PBEsol run on Ge₁₁Si in P3m1, neutral copper interstitial defect (Cuᵢ), 36-atom cell (remark: doubtful) finished: net μ_spin per cell = 0.234 μ_B, highest spin moment of any atom = 0.031 μ_B
rVV10 run on Ge₂Sc₂Te₅ in P-3m1, neutral tellurium monovacancy (VTe) (next to 3 Ge and 3 Sc), 36-atom cell finished: average nearest-neighbor outward relaxation at the defect site = -0.191 Å, maximum displacement of a host atom from its unrelaxed position = 0.607 Å
PBE+D3(BJ) run on Mo₂WNbS₈ in P1, phosphorus incorporated on the sulfur sublattice (PS) (site 5 of 8), 1 in 24 finished: substitution energy E_sub = 1.76 eV
PBE run on AlCo₂Ti in P4/mmm, iron incorporated on the aluminum sublattice (FeAl), 25% Fe finished: net μ_spin per cell = 8.273 μ_B, highest spin moment of any atom = 2.801 μ_B
r2SCAN run on hexagonal-diamond Ge in P63/mmc, (11-20) surface, 6.0 Å film, hydrogen-capped finished: calculated direct band gap = 2.588 eV
HSE06 run on RbBr, (001) film, about 10 Å thick, with Ag for the outermost Rb finished: ionization potential = 7.53 eV
r2SCAN run on ordered Sn₀.₅Si₀.₅O₂(100) slab in P-42₁m, 4.5 Å film finished: ionization potential = 8.33 eV
LDA run on KCsO(110) slab in F-43m, 9.3 Å film finished: ionization potential = 2.52 eV
MS2 run on lanthanum monoxide in F-43m (remark: doubtful) finished: density of states N(E) averaged over approximately EF ± 0.4 eV = 1.280 states/eV per atom
PBEsol run on AlTi₄C₂As in P-6m2, neutral aluminum antisite on the arsenic site (AlAs), 32-atom cell finished: density of states N(E) averaged over approximately EF ± 0.4 eV = 0.428 states/eV per atom
PBE+D3(BJ) run on SnTiSe₄ in P2/m finished: average interlayer spacing = 5.860 Å
LDA run on Al₅Mo in P-1, cadmium incorporated on the aluminum sublattice (CdAl) (next to 9 Al and 3 Mo), 1 in 30 (remark: doubtful: it includes the strain energy of another functional's geometry) finished: substitution energy E_sub = 0.78 eV
LAK run on ordered Hg₀.₅Zn₀.₅S₀.₇₅Se₀.₂₅ in P3m1, neutral zinc antisite on the mercury site (ZnHg) (next to 1 S and 3 Se), 32-atom cell, from the pure elements (remark: doubtful: it includes the strain energy of another functional's geometry) finished: ΔEf = -2.32 eV
r2SCAN+rVV10 run on Hf2Ta3C5 in I4/mmm, (110) surface, 9.1 Å film (remark: doubtful: it includes the strain energy of another functional's geometry) finished: surface energy σ = 1.92 J/m2
r2SCAN run on ordered ZrSSe₀.₅Te₀.₅, neutral sulfur monovacancy (VS) (site 2 of 2) in a sheet, 36-atom cell, from the pure elements (remark: doubtful: it includes the strain energy of another functional's geometry) finished: ΔEf = 3.77 eV
PBEsol+D3(BJ) run on InSbSeTe₂ in R3m, 2D form, 2 layers finished: calculated band gap = 0.00 eV